{"compound": "Cr3Si-type Mo3Sn", "method": "HSE06 hybrid DFT", "lowest optical phonon at the zone centre (negative if imaginary) [cm⁻¹]": 108.0}
{"compound": "cubic strontium calcium gold antimonide SrCaAuSb", "space_group": "F-43m", "method": "DFT-LDA", "hole mass (harmonic mean over directions) [m_e]": 0.084, "shear modulus (Hill average) [GPa]": 23.29, "Young's modulus (Hill average) [GPa]": 60.85, "elastic constant C11 [GPa]": 100.1, "elastic constant C12 [GPa]": 28.63}
{"compound": "cubic Hg3Se2Cl2", "space_group": "I213", "method": "HSE06 hybrid DFT", "computed smallest direct gap [eV]": 2.898, "expt.": "band gap = 3.2 eV"}
{"compound": "cubic TaV4W intermetallic", "space_group": "F-43m", "method": "PET-OMat-S (machine-learned potential)", "formation energy [eV/atom]": -0.1}
{"compound": "orthorhombic Ag2SnSe2Te", "space_group": "Cmc21", "method": "DFT (PBEsol)", "remark": "doubtful", "mean lattice thermal conductivity at 300 K [W/(m K)]": 0.613, "mean lattice thermal conductivity at 300 K with a single isotope of each element [W/(m K)]": 0.614}
{"compound": "TiRu3C", "space_group": "Pm-3m", "method": "optB86b-vdW", "density of states within about 0.2 eV of the Fermi level [states/eV per atom]": 0.282, "shear modulus (Hill average) [GPa]": 176.1, "Young's modulus (Hill average) [GPa]": 437.0, "elastic constant C11 [GPa]": 588.8, "elastic constant C12 [GPa]": 127.5, "elastic constant C44 [GPa]": 146.8}
{"compound": "Al2CN2O2", "space_group": "P63/mmc", "method": "DFT (PBEsol)", "mean electronic relative permittivity": 3.441, "long-wavelength refractive index (mean over directions)": 1.855, "birefringence (extraordinary less ordinary index)": 0.212}
{"compound": "trigonal RbPtO6Cl", "space_group": "P312", "method": "v2-sregTM", "computed band gap [eV]": 1.9}
{"compound": "rhombohedral TiAs2S6", "space_group": "R3", "system": "(0001) plane strained biaxially by +1.5%", "method": "PET-OMAD-S+D3(BJ) (machine-learned potential)", "volume [Å³/atom]": 22}
{"compound": "Hf2WCu", "space_group": "P4/mmm", "method": "PET-OMAD-S (machine-learned potential)", "remark": "without LO-TO splitting", "highest zone-center phonon [cm-1]": 166}
{"compound": "Pb4SSe2Te", "space_group": "P4/mmm", "method": "HSE06 hybrid DFT", "computed smallest direct gap [eV]": 0.560}
{"compound": "monoclinic Sn3Se2Te", "space_group": "C2/c", "method": "r2SCAN meta-GGA", "lowest optical phonon at the zone centre (negative if imaginary) [cm⁻¹]": -59.25}
{"compound": "tetragonal Ga2AlP2As", "space_group": "I-4m2", "system": "(001) plane strained biaxially by -1.5%", "method": "DD-RSH-CAM", "computed smallest direct gap [eV]": 2.384}
{"compound": "rhombohedral tantalum manganese sulfide TaMn3S8", "space_group": "R-3m", "method": "r²SCAN+rVV10", "formation energy [eV/atom]": -1.0}
{"compound": "cubic Mo7Ir intermetallic", "space_group": "Pm-3", "method": "LAK", "remark": "doubtful", "density of states within about 0.2 eV of the Fermi level [states/eV per atom]": 0.698}
{"compound": "orthorhombic strontium magnesium arsenide Sr2MgAs2", "space_group": "Cmc21", "method": "DFT (PBEsol)", "lowest optical phonon at the zone centre (negative if imaginary) [cm⁻¹]": 76.00, "mean lattice thermal conductivity at 300 K [W/(m K)]": 2.451, "mean lattice thermal conductivity at 300 K with a single isotope of each element [W/(m K)]": 2.466}
{"compound": "trigonal silver aluminum ditelluride (AgAlTe2)", "space_group": "P3m1", "method": "HSE06 hybrid DFT", "computed band gap [eV]": 0.5, "expt.": "AgAlTe2 (chalcopyrite, I-42d): band gap = 2.2 eV"}
{"compound": "orthorhombic La2Pt2Al intermetallic", "space_group": "Immm", "method": "r2SCAN meta-GGA", "remark": "without LO-TO splitting", "highest zone-center phonon [cm-1]": 279}
{"compound": "trigonal cesium silver iridium chloride Cs2AgIrCl6", "space_group": "P-3m1", "method": "r2SCAN meta-GGA", "formation energy [eV/atom]": -1.4}
{"compound": "PbCdSn2Te2Se2", "space_group": "Pmmm", "method": "DFT-LDA", "highest zone-centre vibration of the computed cell [cm⁻¹]": 139.1}
{"compound": "CaIn2Ga2", "space_group": "P-3m1", "method": "DFT (PBEsol)", "resistivity times mean free path, ρλ (along c) [10⁻¹⁶ Ω m²]": 13.53}
{"compound": "rhombohedral ordered Sn0.25Si0.75", "space_group": "R-3m", "system": "(0001) plane strained biaxially by +1.5%", "method": "CHGNet 0.3.0 (machine-learned potential)", "energy relative to the unstrained cell [meV/atom]": 1.868, "mean in-plane stress, positive in tension [GPa]": 1.000}
{"compound": "trigonal RbCaSbI6", "space_group": "P312", "system": "(0001) plane strained biaxially by +1.5%", "method": "DFT-LDA", "remark": "doubtful: it relaxed to a cell whose proportions differ from the given one's by over 8%", "energy relative to the unstrained cell [meV/atom]": 1.596, "mean in-plane stress, positive in tension [GPa]": 0.412}
{"compound": "aluminium arsenide (AlAs)", "system": "(110) plane strained biaxially by +1.5%", "method": "rSCAN", "energy relative to the unstrained cell [meV/atom]": 5.053, "mean in-plane stress, positive in tension [GPa]": 2.366}
{"compound": "tetragonal MoNi3Zn2 intermetallic", "space_group": "P4/mmm", "method": "rev-vdW-DF2", "formation energy [eV/atom]": -0.2}
{"compound": "orthorhombic LiSb3O4Cl2", "space_group": "Amm2", "method": "r2SCAN meta-GGA", "remark": "without LO-TO splitting", "highest zone-center phonon [cm-1]": 580}
{"compound": "3C-aluminium nitride", "system": "(001) plane strained biaxially by -3%", "method": "r2SCAN meta-GGA", "density [g/cm³]": 3.375, "mean distance to the nearest neighbour [Å]": 1.873, "shortest distance from Al to its first shell of neighbours [Å]": 1.873, "longest distance from Al to its first shell of neighbours [Å]": 1.873, "strain normal to the (001) plane [%]": 2.948, "expt.": "unstrained AlN (wurtzite, P63mc): density = 3.26 g/cm³ (300 K)"}
{"compound": "rhombohedral magnesium bismuth oxide MgBiO3", "space_group": "R-3", "method": "WC", "hole mass (harmonic mean over directions) [m_e]": 1.674}
{"compound": "rhombohedral Cs2TeN2", "space_group": "R-3m", "method": "BEEF-vdW", "electron effective mass [m_e]": 1.58}
{"compound": "rhombohedral barium lanthanum sulfide Ba3La4S9", "space_group": "R3", "method": "HSE06 hybrid DFT", "computed band gap [eV]": 3.4}
{"compound": "trigonal scandium oxysulphide (Sc2O2S)", "space_group": "P-3m1", "system": "lattice parameters set to Sc2O2Se values", "method": "r2SCAN meta-GGA", "mean distance to the nearest neighbour [Å]": 2.265, "mean distance from the S site to its 18 nearest neighbours [Å]": 3.177}
{"compound": "rhombohedral MnCo4Ga3 intermetallic", "space_group": "R-3m", "system": "(0001) plane strained biaxially by -1.2%", "method": "HISS", "remark": "doubtful", "energy relative to the unstrained cell [meV/atom]": 2.365, "mean in-plane stress, positive in tension [GPa]": -2.416}